formula; symmetry; functional; remark; result; experiment
tetragonal MoFe8; No. 139; DFT (r2SCAN); doubtful; "density 8.350 g/cm³; mean distance to the nearest neighbour 2.462 Å; lattice constant a 8.615 Å; lattice constant c 2.909 Å; mean distance from the Fe site to its 14 nearest neighbours 2.660 Å"; -
PdSe5; P2/m; DFT (r2SCAN); -; "density 6.176 g/cm³; mean distance to the nearest neighbour 2.508 Å; lattice constant a 4.789 Å; lattice constant b 3.761 Å; lattice constant c 7.483 Å; β of the conventional cell 90.88 °"; -
Pb2Ga2O5; Ima2; DFT (PBEsol); -; "density 8.620 g/cm³; mean distance to the nearest neighbour 2.035 Å; lattice constant a 14.85 Å; lattice constant b 5.810 Å; lattice constant c 5.661 Å; mean distance from Pb to its 7 nearest neighbours 2.602 Å"; -
tetragonal RbAgMgCl4; No. 107; DFT (r2SCAN); -; "density 3.181 g/cm³; mean distance to the nearest neighbour 2.511 Å; lattice constant a 4.742 Å; lattice constant c 16.68 Å; mean distance from the Ag site to its 9 nearest neighbours 3.358 Å"; -
cubic ordered MgAuAl0.25Ga0.75; No. 215; DFT (r2SCAN); -; "density 7.835 g/cm³; mean distance to the nearest neighbour 2.672 Å; lattice constant a 6.194 Å; mean distance from Ga to its 4 nearest neighbours 2.693 Å; mean distance from Al to its 4 nearest neighbours 2.651 Å"; -
NiRh5; P-6m2; DFT (r2SCAN); -; "density 11.87 g/cm³; mean distance to the nearest neighbour 2.620 Å; lattice constant a 2.684 Å; lattice constant c 12.86 Å; mean distance from the Rh site to its 12 nearest neighbours 2.673 Å"; -
monoclinic Sn3PtS4Se2Te2; No. 8; r2SCAN+D3(BJ); -; "density 6.035 g/cm³; mean distance to the nearest neighbour 2.560 Å; lattice constant a 12.15 Å; lattice constant b 7.562 Å; lattice constant c 8.912 Å; β of the conventional cell 132.7 °"; -
tetragonal Nb2RuNi; No. 123; DFT (r2SCAN); -; "density 9.637 g/cm³; mean distance to the nearest neighbour 2.729 Å; lattice constant a 4.010 Å; lattice constant c 3.702 Å; mean distance from the Nb site to its 12 nearest neighbours 2.765 Å"; -
orthorhombic ordered AlP0.25As0.75; No. 38; DFT (r2SCAN); -; "density 3.389 g/cm³; mean distance to the nearest neighbour 2.418 Å; lattice constant a 3.981 Å; lattice constant b 7.959 Å; lattice constant c 11.25 Å; mean distance from the Al site to its 4 nearest neighbours 2.437 Å"; -
rhombohedral CsLiS; No. 166; DFT (r2SCAN); -; "density 3.100 g/cm³; mean distance to the nearest neighbour 2.667 Å; lattice constant a 4.465 Å; lattice constant c 32.00 Å; mean distance from the Li site to its 4 nearest neighbours 2.631 Å"; -
cubic CoAl (cobalt monoaluminide); No. 198; DFT (r2SCAN); -; "density 6.066 g/cm³; mean distance to the nearest neighbour 2.356 Å; lattice constant a 4.548 Å; mean distance from the Co site to its 13 nearest neighbours 2.603 Å"; CoAl (Pm-3m): density 6.04 g/cm³
monoclinic ordered WSi0.5Ge0.5; No. 10; DFT (r2SCAN); -; "density 13.02 g/cm³; mean distance to the nearest neighbour 2.560 Å; lattice constant a 2.809 Å; lattice constant b 3.971 Å; lattice constant c 5.441 Å; β of the conventional cell 100.3 °"; -